First-principles data

Formula, Space group, Case, Functional, Remark, A(¹¹⁵In) principal value (smallest in magnitude) [MHz], A(¹¹⁵In) principal value (second largest in magnitude) [MHz], Principal ¹¹⁵In hyperfine coupling constant of largest magnitude [MHz]
bixbyite indium oxide, -, "In vacancy defect, charge 0, spin 1/2, on the In site with 6 O at a mean 2.19 Å, about C2 symmetry, nucleus: In with 6 O at 2.11 to 2.22 Å, 4.83 Å from the atom with the most spin, mean of 2 alike", hybrid DFT (HSE06), the isotropic part lacks core polarization, -1.77, -3.65, -3.79
indium phosphide, -, "In vacancy defect, charge -1, spin 1, about C2v symmetry, nucleus: In with 4 P at 2.51 to 2.59 Å, 4.91 Å from the atom with the most spin, mean of 2 alike", hybrid DFT (HSE06), "a lower, rearranged state exists; the ground state is unsure; the isotropic part lacks core polarization", -11.2, -11.5, -12.0
IGZO, "P2/m, #10", "N interstitial, Ga and Zn ordered in rows, charge +1, spin 1, about Cs symmetry, nucleus: In with 5 O at 2.09 to 2.26 Å and 1 N at 2.26 Å, 2.26 Å from the atom with the most spin, mean of 2 alike", hybrid DFT (HSE06), this charge is never the stable one; the isotropic part lacks core polarization, 38.0, 39.6, 77.0